Computed values

At the DFT-r2SCAN level, AlGa3BP5 [Imm2] (on the lattice of Ga3AlBAs5) shows a mean nearest-neighbour distance of 2.366 Å and an average distance from the P site to its 4 nearest neighbors of 2.387 Å.